DFT results

Within HSE06-D3(BJ)//r²SCAN+rVV10, the reaction [C4H9O3P]H* + HfCp2Me2 → [C4H9O3P]Hf(C5H5)2Me* + CH4 (HfCp2Me2 = bis(cyclopentadienyl)dimethylhafnium) at a full inhibitor layer of butylphosphonic acid (bound by BuPO3H2 + OH* → PC4H10O3* + H2O; 3.4 per nm²) on amorphous SiO2 with 4.1×10¹⁴ OH/cm² (surface cell area 1.45 nm²) (remark: not checked against measurements; one patch of a glass that a learned potential made; the slab has a lower form) is found to have a transition-state energy (relative to the separated reactants) of -0.12 eV, an activation barrier (from the adsorbed state) of 0.74 eV, a reaction energy (from the separated reactants to the adsorbed products) of -1.97 eV and a reaction energy (from the separated reactants to the separated products) of -2.13 eV.
Within DD-PBE0 on HSE06 geometries, C on Si's site next to interstitial N in diamond cubic Si (space group Fd-3m) (charge 0, spin 1/2, about C1 symmetry, nucleus: Si with 4 Si at 2.32 to 2.41 Å, 2.37 Å from the atom with the most spin) is found to have a net spin on the atom (in its Voronoi cell) of 0.043 electrons.
Within rev-vdW-DF2, diffusion of the Co self-interstitial in bulk CoSi2 (remark: the same calculation in r2SCAN missed its lab check) is found to have a migration barrier of 2.42 eV.
The reaction Si4H10(g) → Si2H5* + Si2H5* (dissociative adsorption) at two bonded surface atoms (bare Ge and bare Ge) on otherwise H-terminated Ge(110) (1.36 nm² supercell) was studied in HSE06-D3(BJ)//r²SCAN+rVV10 (remark: r2SCAN+rVV10 missed its lab check on barriers), where its activation barrier (from the adsorbed state) equals 0.82 eV, its transition-state energy (relative to the separated reactants) equals -0.09 eV, its reverse barrier equals 2.34 eV and its overall barrier (largest rise from any state to a later one) equals 0.82 eV.
Within DFT (LDA), ZrO2:Ce (Pca2₁, Ce on 6.25% of cation sites) (coherent with the (111) plane of the polar phase at +3% biaxial strain, in its own most stable orientation, one SQS supercell (Zr30Ce2O64)) (remark: not checked against measurements) is found to have an energy relative to the polar Pca21 film of 0.0 meV per formula unit.
The oxygen vacancy paired with the oxygen vacancy in monoclinic HfO2 (charge -1, spin 1/2, on the O site with 4 Hf at a mean 2.20 Å and the O site with 4 Hf at a mean 2.20 Å, about Ci symmetry, nucleus: O with 3 Hf at 2.04 to 2.13 Å, 3.69 Å from the atom with the most spin, mean of 2 alike) was studied in r²SCAN on HSE06 geometries, where its quadrupole coupling eQVzz/h of ¹⁷O equals -0.51 MHz and its net spin on the atom (in its Voronoi cell) equals 0.015 electrons.
gaseous LuBr (name: lutetium monobromide) was studied in CCSD(T)//ωB97X-D3(BJ) (remark: not checked against measurements; includes a large, rough spin-orbit shift; more diffuse functions might bind the anion more), where its adiabatic electron affinity equals 0.44 eV and its anion vertical detachment energy equals 0.43 eV.
A Zn atom (bonded to 4 O; 3.36 Å from the defect) at interstitial H (charge -1; as a hydroxyl; nearest metals Ga at 2.4 Å, Zn at 2.6 Å, In at 2.6 Å, Ga at 3.0 Å and Ga at 3.1 Å) in low-density a-InGaZnO4 (ρ = 4.75 g/cm³) was studied in DFT-r2SCAN (remark: such values missed their lab check; a learned potential made the glass; metals trap two of the electrons, and in HSE06 such forms are almost never as stable as charge +1; includes a lasting rearrangement of the glass), where its quadrupole coupling C_Q of ⁶⁷Zn equals 6.8 MHz and its field-gradient asymmetry η equals 0.42.
Within DFT-r2SCAN, a Ga atom (bonded to 5 O at 1.88 to 2.05 Å) in a-In–Ga–Zn–O with cation ratio In:Ga:Zn = 4:2:3 (defect-free, melt-quenched sample 5) (remark: such values missed their lab check; a learned potential made the glass) is found to have a quadrupole coupling C_Q of ⁷¹Ga of 9.6 MHz and a field-gradient asymmetry η of 0.68.
the reaction Pt(CH3)2(cod)(g) + SiH3CH3(g) → PtSi(s) + 11/2 C2H2(g) + 13/2 H2(g) (cod: 1,5-cyclooctadiene) was studied in optB88-vdW//rev-vdW-DF2 (remark: this method missed its lab check, putting depositions too far uphill), where its electronic reaction energy equals 12.90 eV, its reaction free energy with each gas at 1 bar (200 °C) equals 4.55 eV, its reaction free energy with each gas at 1 bar (300 °C) equals 3.13 eV and its reaction free energy with each gas at 1 bar (400 °C) equals 1.68 eV.
the hcp Ru(0001) / 4 atomic planes of fcc Ir(111) / hcp Ru(0001) junction (listed from the bottom up, strained by up to 0.4%, close-packed rows parallel) was studied in DFT-r2SCAN (remark: this method missed its lab check; an idealized interface), where its work of adhesion (between the Ir and the upper Ru) equals 5.49 J/m².
Within r²SCAN+rVV10, a Si dangling bond (backed by three Si, a centre of the Pb family) near the interface of Si4O5N2 layer on Si(001) (0.9 Å into the Si from interface 1, total charge 0, reaction: Si• + H2 → Si-H + H) (remark: one path at one site in one model; the released atom ends up bonded, not free; the reactants have a lower arrangement; the same calculation in HSE06 missed its lab check) is found to have a forward barrier of 0.15 eV and a reaction energy (final less initial state) of -0.14 eV.
An In atom (neighbours O at 2.04, 2.06, 2.06 and 2.06 Å; nearest metal Zn at 3.08 Å; 2.31 Å from the defect) at an O vacancy (charge +2; the missing O was bonded to 2 In and 2 Zn; nearest metals In at 2.2 Å, Zn at 2.2 Å, Zn at 2.2 Å, In at 2.3 Å and Zn at 3.6 Å) in a-In–Ga–Zn–O with cation ratio In:Ga:Zn = 5:1:6 was studied in HSE06 on r²SCAN geometries (remark: such values missed their lab check, which had only other elements; a learned potential made the glass; includes a lasting rearrangement of the glass), where its quadrupole coupling C_Q of ¹¹⁵In equals 260 MHz and its field-gradient asymmetry η equals 0.48.
An O atom (in C5MoO5; bonded to C, and to Co of the surface; one of 2 alike) of reacted Mo(CO)6 (split into C5MoO5 (on Co) and CO (on Co)) on bare (0001)-oriented cobalt surface (areal coverage of 1.19 per square nanometer) was studied in PBEsol ΔSCF on r²SCAN+rVV10 geometries (remark: not checked against measurements; other products may be lower), where its core-level O 1s binding-energy shift (relative to O bonded to C in gaseous hexacarbonylmolybdenum, after adding the adsorbate-free surface's work function) equals -3.56 eV.
Zr(NEtMe)4 adsorbed on bare α-Al2O3(0001) (coverage 0.73 per nm², intact) was studied in rev-vdW-DF2//r²SCAN+rVV10 (remark: not checked against measurements), where its adsorption energy (negative if bound) equals -5.68 eV.
Interstitial F in CoSi (space group P213) (under 1 bar each of HF and H2, if no compound forms) was studied in RPBE on rescaled r²SCAN geometries (remark: not checked against measurements), where its log10 of the solubility in F atoms per host atom (100 °C) equals -80.3, its log10 of the solubility in F atoms per host atom (400 °C) equals -46.6 and its log10 of the solubility in F atoms per host atom (800 °C) equals -30.9.
Within optB88-vdW//rev-vdW-DF2, the reaction Ru(PhEt)(chd)* + O* → Ru(PhEt)* + cyclo[CH(O)CH2CH2CHCHCH]* on Ru(10-15) (PhEt: ethylbenzene, chd: 1,3-cyclohexadiene) (remark: the same calculation in rev-vdW-DF2 missed its lab check; a bond is so stretched that an adsorbate may be little more than its pieces; the barrier may be far too high, as the path may not begin at the reactant's lowest pose; the path may not begin at the reactant's pose; DFT didn't follow the whole path) is found to have an activation barrier from the separately adsorbed reactants of 3.28 eV.
the gas-phase ion-pair formation e⁻ + YH2(OH) → YH2⁺ + OH⁻ + e⁻ was studied in r²SCAN-D4//ωB97X-D3(BJ) (remark: not checked against measurements), where its thermochemical threshold energy at 0 K equals 10.06 eV.
aqueous-phase [Ni(OH)3(H2O)3] (octahedral structure, 2S + 1 = 2) was studied in ωB97M-V/SMD//B3LYP-D4 with no outer waters, where its lowest Wiberg bond order from Ni to hydroxide equals 0.42, its highest Wiberg bond order from Ni to hydroxide equals 0.52, its lowest Wiberg bond order from Ni to water equals 0.15 and its highest Wiberg bond order from Ni to water equals 0.20.
the reaction Mo(NH3)F3* → Mo(NH2)F3* + H* on Mo/N-terminated β-Mo2N(001) was studied in optB88-vdW//rev-vdW-DF2 (remark: the same calculation in rev-vdW-DF2 missed its lab check), where its activation barrier from the adsorbed reactant equals 0.70 eV.
Within DFT-r2SCAN, H at an interstitial site in amorphous In-Ga oxide (In:Ga = 3:1 at. ratio) (defect charge -1, H bridging two In at 1.89 and 2.04 Å, H to nearest O 2.52 Å) (remark: a learned potential made the glass; this method's wavenumbers just missed their lab check) is found to have a highest harmonic wavenumber of H of 1410 cm-1 and a Bader charge of H of -0.46 e.
A gain peak (mostly the antisymmetric C-H stretch of CH3 bonded to Si) in the infrared difference spectrum (after less before, reacting groups only, field normal to the surface, 20 cm-1 line width) of the step Si-H* + SiMe3(NMe2) → Si-SiMe3* + HNMe2 on (0001)-oriented SiC (4H polytype) with one hydrogen atom bonded to each uppermost silicon atom (1.0 nm² surface cell) was studied in r²SCAN+rVV10 (remark: not checked against measurements; the product may have lower forms), where its infrared intensity gained (per cell, as that of one line of the same height) equals 13 km/mol.
Within binary-encounter-Bethe (BEB) theory on Hartree-Fock orbitals with an ωB97M-V threshold, gaseous CoMe(CO)4 (name: tetracarbonyl(methyl)cobalt) (remark: not checked against measurements; its ionization threshold is unsure; Hartree-Fock's electronic state may differ from DFT's) is found to have a total electron-impact ionization cross section at 70 eV of 14.9 Å², a total electron-impact ionization cross section at 100 eV of 15.5 Å², a total electron-impact ionization cross section at 200 eV of 13.8 Å², a total electron-impact ionization cross section at 500 eV of 8.93 Å² and a total electron-impact ionization cross section at 1000 eV of 5.65 Å².
the gas-phase reaction AlH2(MeCp) → AlH(MeCp) + H was studied in r²SCAN+rVV10//PBE0-D3(BJ) (remark: not checked against measurements), where its reaction enthalpy at 298 K equals 318.8 kJ/mol.